First-principles data

| compound | symmetry | case | theory | remark | result |
|---|---|---|---|---|---|
| TlInBiH | P3m1 | - | DFT-LDA | - | elastic constant C44 25.63 GPa; Poisson's ratio (Hill average) 0.276 |
| Mg2NiLi | Fm-3m | - | DFT (r2SCAN) | - | elastic constant C44 45.16 GPa; Poisson's ratio (Hill average) 0.257; longitudinal speed of sound in a polycrystal 5.804 km/s; transverse speed of sound in a polycrystal 3.320 km/s; elastic Debye temperature 438.4 K |
| Nb4P5 | I4/m | - | MACE-MPA-0 (machine-learned potential) | - | elastic constant C44 50.90 GPa; Poisson's ratio (Hill average) 0.246; longitudinal speed of sound in a polycrystal 6.021 km/s; transverse speed of sound in a polycrystal 3.494 km/s; elastic Debye temperature 451.4 K |
| CeYAg4In2 | P4/mmm | - | MACE-MPA-0 (machine-learned potential) | - | elastic constant C44 33.66 GPa; Poisson's ratio (Hill average) 0.334; longitudinal speed of sound in a polycrystal 3.481 km/s; transverse speed of sound in a polycrystal 1.736 km/s; elastic Debye temperature 205.9 K |
| LaPd5Al4 | P4/mmm | - | PET-OMat-S (machine-learned potential) | - | elastic constant C44 48.03 GPa; Poisson's ratio (Hill average) 0.354 |
| CsTiS2 | R3m | - | MACE-MPA-0 (machine-learned potential) | - | elastic constant C44 28.40 GPa; Poisson's ratio (Hill average) 0.271; longitudinal speed of sound in a polycrystal 4.440 km/s; transverse speed of sound in a polycrystal 2.488 km/s; elastic Debye temperature 285.3 K |
| TiV3Si2C6 | P3m1 | - | MACE-MPA-0 (machine-learned potential) | - | elastic constant C44 54.53 GPa; Poisson's ratio (Hill average) 0.326; longitudinal speed of sound in a polycrystal 7.939 km/s; transverse speed of sound in a polycrystal 4.033 km/s; elastic Debye temperature 596.5 K |
| BaNi2Si | P6_3/mmc | - | MACE-MPA-0 (machine-learned potential) | - | elastic constant C44 14.73 GPa; Poisson's ratio (Hill average) 0.319; longitudinal speed of sound in a polycrystal 4.422 km/s; transverse speed of sound in a polycrystal 2.281 km/s; elastic Debye temperature 279.5 K |
| LuGaSn2 | P4/nmm | - | PET-OMAD-S (machine-learned potential) | - | elastic constant C44 17.69 GPa; Poisson's ratio (Hill average) 0.350; longitudinal speed of sound in a polycrystal 3.209 km/s; transverse speed of sound in a polycrystal 1.542 km/s; elastic Debye temperature 183.0 K |
| BaRhPO6 | P-31c | - | MACE-MPA-0 (machine-learned potential) | - | elastic constant C44 28.67 GPa; Poisson's ratio (Hill average) 0.335; longitudinal speed of sound in a polycrystal 5.836 km/s; transverse speed of sound in a polycrystal 2.907 km/s; elastic Debye temperature 401.1 K |
| In4NPAs2 | P-4m2 | - | MACE-MPA-0 (machine-learned potential) | - | elastic constant C44 32.56 GPa; Poisson's ratio (Hill average) 0.335; Vickers hardness (empirical estimate) 3.850 GPa; longitudinal speed of sound in a polycrystal 4.340 km/s; transverse speed of sound in a polycrystal 2.161 km/s; elastic Debye temperature 247.3 K |
| MgCuS2 | P3m1 | - | PET-MAD-S 1.6 (machine-learned potential) | - | elastic constant C44 13.99 GPa; Poisson's ratio (Hill average) 0.374 |
| InGeP | R3m | - | PET-OMat-S (machine-learned potential) | - | elastic constant C44 11.26 GPa; Poisson's ratio (Hill average) 0.270; longitudinal speed of sound in a polycrystal 3.323 km/s; transverse speed of sound in a polycrystal 1.865 km/s; elastic Debye temperature 214.9 K |
| BaFe2Si | P6_3/mmc | - | DFT (r2SCAN) | doubtful | elastic constant C44 11.43 GPa; Poisson's ratio (Hill average) 0.289 |
| LiCu3 | Pm-3m | - | DFT (r2SCAN) | - | elastic constant C44 66.18 GPa; Poisson's ratio (Hill average) 0.335; longitudinal speed of sound in a polycrystal 4.798 km/s; transverse speed of sound in a polycrystal 2.391 km/s; elastic Debye temperature 351.8 K |
| Ca4NiSe6 | R-3c | - | PET-OMAD-S (machine-learned potential) | - | elastic constant C44 17.26 GPa; Poisson's ratio (Hill average) 0.289; longitudinal speed of sound in a polycrystal 3.730 km/s; transverse speed of sound in a polycrystal 2.032 km/s; elastic Debye temperature 237.4 K |
| LiIrSi2O6 | R3 | - | MACE-MPA-0 (machine-learned potential) | - | elastic constant C44 48.87 GPa; Poisson's ratio (Hill average) 0.357; longitudinal speed of sound in a polycrystal 6.414 km/s; transverse speed of sound in a polycrystal 3.026 km/s; elastic Debye temperature 492.4 K |
| Ba2Ag2Pd2Sb3 | I-4m2 | - | PET-OMat-S (machine-learned potential) | - | elastic constant C44 20.01 GPa; Poisson's ratio (Hill average) 0.317; longitudinal speed of sound in a polycrystal 3.330 km/s; transverse speed of sound in a polycrystal 1.724 km/s; elastic Debye temperature 189.3 K |
| Ti2FeNi9 | P4/mmm | - | EAM (force field) | - | elastic constant C44 99.19 GPa; Poisson's ratio (Hill average) 0.315; longitudinal speed of sound in a polycrystal 5.403 km/s; transverse speed of sound in a polycrystal 2.809 km/s; elastic Debye temperature 411.0 K |
| RbGeBi | P6_3mc | - | SevenNet-0 (machine-learned potential) | - | elastic constant C44 7.18 GPa; Poisson's ratio (Hill average) 0.292; longitudinal speed of sound in a polycrystal 2.280 km/s; transverse speed of sound in a polycrystal 1.236 km/s; elastic Debye temperature 121.1 K |
| Ti2Ni4SnGa | P4/mmm | - | PET-OMat-S (machine-learned potential) | - | elastic constant C44 42.32 GPa; Poisson's ratio (Hill average) 0.382; longitudinal speed of sound in a polycrystal 5.050 km/s; transverse speed of sound in a polycrystal 2.205 km/s; elastic Debye temperature 309.4 K |
| CaCu2Ga | R-3m | - | PET-OMAD-S (machine-learned potential) | - | elastic constant C44 14.47 GPa; Poisson's ratio (Hill average) 0.284; longitudinal speed of sound in a polycrystal 4.266 km/s; transverse speed of sound in a polycrystal 2.344 km/s; elastic Debye temperature 294.5 K |
| LiNbIrTl | F-43m | with the lattice vectors of LiNbIrAl | DFT (PBEsol) | - | elastic constant C44 125.7 GPa; Poisson's ratio (Hill average) 0.360; longitudinal speed of sound in a polycrystal 5.136 km/s; transverse speed of sound in a polycrystal 2.405 km/s; elastic Debye temperature 332.1 K |
| Fe7Cu | Fm-3m | - | DFT (PBEsol) | doubtful | elastic constant C44 189.3 GPa; largest spin moment on one atom 2.057 μB; Poisson's ratio (Hill average) 0.257; longitudinal speed of sound in a polycrystal 6.480 km/s; transverse speed of sound in a polycrystal 3.705 km/s; elastic Debye temperature 559.5 K |